First-principles data

formula	symmetry	method	shear modulus (VRH average) [GPa]	Hill Young's modulus E_H [GPa]	VRH Poisson's ratio	isotropic aggregate V_P [km/s]	transverse wave speed c_T in a polycrystalline solid [km/s]
orthorhombic TaYN₂O	Pnma	PBEsol	129.2	327.2	0.266	6.857	3.871